Simulation summary

According to RPBE//rev-vdW-DF2, the reaction Al(N(CH3)2)2(iPr-amd)* → Al(N(CH3)2)2* + iPr-amd* on Al/Cu-terminated η2-CuAl(001) (axes b < c < a) (iPr-amd: N,N'-diisopropylacetamidinate) (remark: this method puts whole depositions too far uphill) has a reaction energy (each species adsorbed separately) of -0.59 eV.